{"formula": "Li₃TaO₄", "sg": "No. 13", "case": "N_O (5-fold site), 1-in-16 replacement", "xc": "SevenNet-l3i5 (machine-learned potential)", "substitution energy [eV]": 5.1}
{"formula": "Rb2ZrCl4Br2", "sg": "C2/m", "xc": "r2SCAN+SOC", "hole mass (harmonic mean over directions) [m_e]": 1.602}
{"formula": "Al₆PAs₅", "sg": "No. 8", "case": "(010) surface, slab thickness = 12.0 Å", "xc": "DFT-PBEsol", "electron affinity [eV]": 4.5}
{"formula": "PtCuAl", "case": "slab model of the (110) surface, roughly 8 Å in thickness, outermost Cu sites occupied by Co", "xc": "DFT-r2SCAN", "work function [eV]": 4.5}
{"formula": "Sc₄FeAl₃", "sg": "No. 123", "case": "(110) surface, slab thickness = 11.3 Å", "xc": "DFT (LDA)", "density of states within about 0.2 eV of the Fermi level [states/eV per atom]": 0.832}
{"formula": "Cu₈Al", "sg": "No. 139", "case": "(110) surface, slab thickness = 10.8 Å", "xc": "DFT (LDA)", "calculated band gap [eV]": 0.0}
{"formula": "KHS", "sg": "No. 160", "case": "(11-20) surface, slab thickness = 12.3 Å", "xc": "DFT (LDA)", "ionization energy [eV]": 5.0}
{"formula": "A15 V3Pt", "sg": "Pm-3n", "case": "Pd substituting for V, 1 in 24", "xc": "HSEsol", "remark": "doubtful: the cell isn't fully relaxed", "density of states within about 0.4 eV of the Fermi level [states/eV per atom]": 0.719}
{"formula": "Te₂BiAsCl₂", "sg": "No. 8", "xc": "r2SCAN+D3(BJ)", "hole mass (harmonic mean over directions) [m_e]": 0.686, "energy of mixing from TeAsCl and TeBiCl in the P63mc structure [meV/atom]": -0.465}
{"formula": "TiRh8", "sg": "I4/mmm", "case": "(110) surface, 11.4 Å film", "xc": "N12", "calculated band gap [eV]": 0.0}
{"formula": "CuNbO₃", "sg": "No. 2", "case": "(010) surface, slab thickness = 13.5 Å", "xc": "r2SCAN+D3(BJ)-ATM", "surface energy [J/m2]": 0.9}
{"formula": "Zr₅Te₆", "sg": "No. 164", "case": "K_Zr (site 1 of 4), 1-in-15 replacement", "xc": "HSE12s", "density of states within about 0.4 eV of the Fermi level [states/eV per atom]": 0.528}
{"formula": "Ca3Pt4Si2", "sg": "C2/m", "case": "(010) surface, 4.2 Å film", "xc": "optB88-vdW", "remark": "doubtful: it includes the strain energy of another functional's geometry", "surface energy [J/m2]": 1.2}
{"formula": "Cu₂SiS₃", "sg": "No. 43", "case": "(010) surface, slab thickness = 11.0 Å", "xc": "SevenNet-l3i5 (machine-learned potential)", "surface energy [J/m2]": 0.3}
{"formula": "W₂Rh₉Zn", "sg": "No. 123", "case": "Li_Zn, 1-in-4 replacement", "xc": "DFT-r2SCAN", "density of states within about 0.4 eV of the Fermi level [states/eV per atom]": 0.720}
{"formula": "AgCr₄AlS₈", "sg": "No. 216", "case": "neutral Agᵢ, 28-atom cell, μi = μi(pure element)", "xc": "r2SCAN+rVV10", "remark": "not the ground state", "defect formation energy [eV]": 2.4}
{"formula": "Sc₈Si₄TeSe₃", "sg": "No. 166", "xc": "DFT-r2SCAN", "volume [Å³/atom]": 21}
{"formula": "Cd₂HgTe₃", "sg": "No. 156", "case": "neutral Hᵢ, 36-atom cell, μi = μi(pure element)", "xc": "DFT (LDA)", "remark": "doubtful: it includes the strain energy of another functional's geometry", "defect formation energy [eV]": 0.9}
{"formula": "Y₂ScWHf₃N₈", "sg": "No. 12", "xc": "DFT-r2SCAN", "density of states within about 0.4 eV of the Fermi level [states/eV per atom]": 0.295, "energy of mixing from Sc3WHf3N8 and Y3WHf3N8 in the R-3m structure [meV/atom]": 15.51}
{"formula": "Ba₄Sb₃", "sg": "No. 220", "case": "neutral V_Ba, supercell of 28 atoms", "xc": "optB88-vdW", "density of states within about 0.4 eV of the Fermi level [states/eV per atom]": 1.044}
{"formula": "Cu2CdSiSe3Te", "sg": "Cm", "case": "(010) surface, 12.3 Å film", "xc": "DFT-PBEsol", "electron affinity [eV]": 4.2}
{"formula": "Sr2Zn4Ga3Ge", "sg": "C222", "case": "neutral Ga-on-Zn antisite (site 3 of 3), 30-atom cell", "xc": "DFT-HSE06", "density of states within about 0.4 eV of the Fermi level [states/eV per atom]": 0.290}
{"formula": "Pd9NiSn2", "sg": "P4/mmm", "xc": "PET-OMat-S (machine-learned potential)", "remark": "not the ground state", "elastic constant C44 [GPa]": 66.81, "Poisson's ratio (Hill average)": 0.362}
{"formula": "V₅Mo₄Rh", "sg": "No. 123", "case": "(110) surface, slab thickness = 6.4 Å", "xc": "DFT-PBEsol", "surface energy [J/m2]": 3.0}
{"formula": "NaCrF6", "sg": "Fm-3m", "case": "(001) surface, 12.2 Å film", "xc": "r2SCAN+rVV10", "remark": "doubtful: the run may have ended in a false, metastable or unconverged electronic or spin state", "work function [eV]": 8.0}
{"formula": "PtGaS", "sg": "P21", "xc": "DFT-HSE06", "calculated band gap [eV]": 0.6}
{"formula": "La₂WN₄", "sg": "No. 70", "xc": "DFT-HSE06", "volume [Å³/atom]": 17}
{"formula": "zircon-type ScVO₄", "sg": "No. 141", "case": "Au_Sc, 1-in-6 replacement", "xc": "optPBE-vdW", "remark": "doubtful: it includes the strain energy of another functional's geometry", "substitution energy [eV]": 11.3}
{"formula": "CsCaAt₃", "sg": "No. 63", "case": "I_At (4-fold site), x_I = 8.33%", "xc": "DFT-r2SCAN", "lattice constant a [Å]": 4.782, "lattice constant b [Å]": 16.26, "lattice constant c [Å]": 12.38, "mean distance from the doped site to its 2 nearest neighbours [Å]": 3.147, "change in volume per atom [%]": -0.502}
{"formula": "Nb₂MoZn", "sg": "No. 123", "case": "(110) surface, slab thickness = 9.2 Å", "xc": "DFT-HSE06", "density of states within about 0.2 eV of the Fermi level [states/eV per atom]": 0.609}
{"formula": "V4Ni2P3", "case": "(010) film, about 10 Å thick ({10-10} on the underlying hexagonal axes)", "xc": "HSEsol", "work function [eV]": 4.2}
{"formula": "CdHgGeSe₄", "sg": "No. 82", "case": "neutral Cd_Hg, 35-atom cell, μi = μi(pure element)", "xc": "AM05", "remark": "doubtful: it includes the strain energy of another functional's geometry", "defect formation energy [eV]": -0.3}